{"formula": "diamond cubic Si", "sg": "Fd-3m", "case": "Sb–Zn defect pair (SbSi–ZnSi), net spin 1 μB at charge 0 and 0 μB at charge -1", "xc": "DD-r²SCAN", "configuration-coordinate difference ΔQ between the q = 0 and q = -1 equilibrium geometries [amu^½ Å]": 1.23, "largest atomic displacement between the 0 and -1 charge states [angstrom]": 0.07}
{"formula": "gaseous Ge(O)Me2", "case": "name: dimethyloxogermanium", "xc": "binary-encounter-Bethe (BEB) theory on G0W0 levels//ωB97X-D3(BJ)", "remark": "this method missed its lab check", "maximum of the total ionization cross section σ_ion(E) for electron collisions [Å²]": 11.5}
{"formula": "HCl/a-HfO2 (coverage 7.5 nm⁻², clean starting surface)", "case": "removal of one surface atom as HfCl4(g), 1.20 nm² cell", "xc": "rev-vdW-DF2//r²SCAN+rVV10", "remark": "not checked against measurements; a rebuilt layer, which a real surface needn't reach; an upper bound; one patch of a glass that a learned potential made", "lowest removal energy found among the sites, with any ligands supplied by the surface [eV]": 1.78}
{"formula": "bare Mo(110)", "case": "F atom (in C2H6FSi; bonded to Si, and to Mo of the surface) of reacted SiMe3F (split into C2H6FSi (on Mo) and CH3 (on Mo)), coverage 0.89 per nm²", "xc": "PBEsol ΔSCF on r²SCAN+rVV10 geometries", "remark": "not checked against measurements; other products may be lower", "core-level F 1s binding-energy shift (relative to F bonded to Si in gaseous SiMe3F, after adding the adsorbate-free surface's work function) [eV]": -1.58}
{"formula": "(CH3)2NNH2 adsorbed on the Co(0001) surface", "xc": "detailed balance with unit sticking on rev-vdW-DF2", "remark": "this method missed its lab check on binding energies", "log10 of the rate constant for desorption in s⁻¹ at 200 °C": 4.5, "log10 of the rate constant for desorption in s⁻¹ at 300 °C": 6.8, "log10 of the rate constant for desorption in s⁻¹ at 400 °C": 8.3}
{"formula": "α-quartz SiO2", "sg": "P3221", "case": "Al on Si's site next to As on Si's site, net spin 1 μB at charge +1 and 0 μB at charge 0", "xc": "HISS", "remark": "such values missed their lab check", "Eem^vert (e⁻ capture, initial q = +1) [eV]": 6.21, "vertical photoionisation energy for hole release from charge state +1 [eV]": 2.77}
{"formula": "reaction Ir(hfac)(CO)2(g) + CH3OH(g) + 7/2 O2(g) → Ir(s) + 3 CF2O(g) + 3 CO2(g) + 2 CO(g) + 3/2 H2(g) + H2O(g)", "case": "hfac: hexafluoroacetylacetonate", "xc": "optB88-vdW//rev-vdW-DF2", "remark": "this method missed its lab check, putting depositions too far uphill", "reaction energy (electronic) [eV]": -12.53, "free energy change of the reaction at 200 °C, 1 bar of each gas [eV]": -16.43, "free energy change of the reaction at 300 °C, 1 bar of each gas [eV]": -17.14, "free energy change of the reaction at 400 °C, 1 bar of each gas [eV]": -17.85}
{"formula": "alpha-GaN", "case": "As–Zn defect pair (AsN–ZnGa), in its lowest form at each charge", "xc": "DFT-HSE06", "remark": "not checked against measurements", "defect level E(0/-1) − Ev, hydrostatic strain with ΔV/V₀ = -1.5% [eV]": 1.530, "defect level E(0/-1) − Ev, hydrostatic strain with ΔV/V₀ = +1.5% [eV]": 1.485, "thermodynamic transition level ε(0/-1) relative to the valence band maximum under -2% biaxial strain in the (001) plane [eV]": 1.562, "thermodynamic transition level ε(0/-1) relative to the valence band maximum under +2% biaxial strain in the (001) plane [eV]": 1.342, "(0/-1) charge transition level above the VBM at -1% strain under uniaxial stress along [100], most favorable defect orientation [eV]": 1.501, "(0/-1) charge transition level above the VBM at +1% strain under uniaxial stress along [100], most favorable defect orientation [eV]": 1.500}
{"formula": "a-InGaZnO4 at a low density of 4.75 g/cm³", "case": "O atom (neighbours Ga at 1.82 Å (which has 4 O), Zn at 1.88 Å (3 O), In at 2.54 Å (4 O); 3.37 Å from the defect) at an O vacancy (charge 0; the missing O was bonded to 2 In and 1 Ga; nearest metals In at 1.5 Å, Ga at 1.9 Å, Zn at 3.0 Å, In at 3.1 Å and Ga at 3.4 Å), 1 eV broadening, energy scale calibrated to ZnO's measured peak", "xc": "r²SCAN with a full core hole", "remark": "not checked against measurements; a learned potential made the glass; includes a lasting rearrangement of the glass", "peak absorption cross section at the oxygen K edge (1st peak out of 3) [Mb]": 1.33, "O K-edge XAS peak cross-section (peak 2 of 3) [Mb]": 0.50, "O K-edge XANES peak cross-section (peak 3 of 3) [Mb]": 0.58}
{"formula": "cation-deficient wurtzite Zn0.67Mg0.33O with 2.08% of cation sites vacant to compensate Sc on 4.17% of cation sites", "case": "stress-free, one quasi-random Zn29Mg16Sc2O48 cell, uniform polarization reversal through the layered hexagonal structure", "xc": "DFT-r2SCAN", "spontaneous polarization Ps (half the switched charge along c) [μC/cm²]": 75.3}
{"formula": "rutile GeO2", "case": "vacant O lattice site, neutral, averaged over directions", "xc": "HSE06 (partly with r²SCAN force constants) + T-matrix and Boltzmann transport", "remark": "the same calculation in r2SCAN missed its lab check; a lower structure may have been missed; this charge state may not be the stable one", "phonon thermal conductivity at room temperature and a defect density of 1 × 10¹⁷ cm⁻³ [W/(m K)]": 52.4, "lattice thermal conductivity at room temperature for a defect concentration of 1 × 10¹⁸ cm⁻³ [W/(m K)]": 52.1, "lattice heat conductivity for 1 × 10¹⁹ defects per cubic centimeter at room temperature [W/(m K)]": 49.6, "phonon thermal conductivity at room temperature and a defect density of 1 × 10²⁰ cm⁻³ [W/(m K)]": 37.1, "lattice thermal conductivity at room temperature for a defect concentration of 1 × 10²¹ cm⁻³ [W/(m K)]": 17.0}
{"formula": "Ta4N5", "sg": "I4/m", "case": "F migration by the interstitial mechanism, on the way F takes a site of N and pushes that atom out", "xc": "PBEsol on rescaled r²SCAN geometries", "remark": "not checked against measurements; the barrier for three-dimensional diffusion is at rougher settings; one hop wasn't confirmed by a DFT saddle, so a barrier may be higher", "migration energy for three-dimensional diffusion excluding zero-point energy [eV]": 3.93, "ZPE-corrected 3D migration barrier (ZPE from r2SCAN) [eV]": 3.93}
{"formula": "NH2- and NH-covered beta-phase Si3N4(0001) (6.0 and 6.0 per nm², respectively)", "case": "Si atom (in C4H12N2Si; bonded to H and 2 N, and to N of the surface) of the adsorbed product of the step N-SiH(NMe2)2* + H → N-SiH(NMe2)(NMeCH2)* + H2 (earlier: SiH(NMe2)3 binds at N-H and loses NMe2 as HNMe2), coverage 0.67 per nm²", "xc": "HSE06 ΔSCF on r²SCAN+rVV10 geometries", "remark": "its lab check passed, but had no case like this; the product may have lower forms", "Si 2p3/2 BE (vs. E_vac of the adsorbate-free surface, one-point calibration to experiment) [eV]": 105.18, "Si 2p3/2 chemical shift referenced to the substrate's own Si 2p3/2 line [eV]": 0.50}
{"formula": "Ru", "sg": "P6_3/mmc", "case": "pair of substitutional copper (replacing ruthenium) and interstitial boron atoms, 96-site supercell, 1.94 Å apart, sharing 2 host neighbours, B beside 5 Ru", "xc": "RPBE on rescaled r²SCAN geometries", "remark": "not checked against measurements", "pair binding energy (positive when binding is favorable) [eV]": 0.177}
{"formula": "bare α-Al2O3(0001)", "case": "reaction AlCl3(PEt3)* + 3 H* (on O) → Al vacancy holding 3 H + AlCl3(PEt3)(g) at a top Al atom (originally bonded to 3 O), 1.37 nm² cell", "xc": "rev-vdW-DF2//r²SCAN+rVV10", "remark": "not checked against measurements; a state may be metastable", "energy cost of releasing the etch product from the surface into the gas phase [eV]": 2.64}
{"formula": "bare AlN(10-10)", "case": "ordered monolayer of the phosphonic acid C18H39O3P (R-PO(OH)2 → RPO3H* + H*, R = octadecyl, H* on a surface anion), 2.59 molecules per nm², 2 per cell", "xc": "optB88-vdW on rev-vdW-DF2 geometries", "remark": "this kind of calculation missed its lab check; such changes were mostly too negative; protons moved, so the layer isn't quite the equation's product", "vacuum level shift ΔE_vac on coating, excluding band bending [eV]": 1.08}